{"formula": "monoclinic zirconia", "case": "N-for-O substitution adjacent to a N-for-O substitution (NO–NO), charge -1, spin 1/2, on the O site with 4 Zr at a mean 2.21 Å and the O site with 4 Zr at a mean 2.21 Å, about Ci symmetry, nucleus: Zr with 6 O at 2.07 to 2.27 Å and 1 N at 2.27 Å, 2.27 Å from the atom with the most spin, mean of 2 alike", "xc": "HSE06 hybrid DFT", "remark": "this charge is never the stable one; the isotropic part lacks core polarization", "anisotropic component (A∥ − A_iso)/2 of the ⁹¹Zr hyperfine tensor [MHz]": -3.25}